Hf3VO8 (P-4m2)
functional: DFT (PBEsol)
remark: doubtful
mean distance from the V site to its 4 nearest neighbours: 1.991 Å

NaO2V (C2/m, #12)
functional: DFT (PBE)
mean distance from the V site to its 4 nearest neighbours: 2.045 Å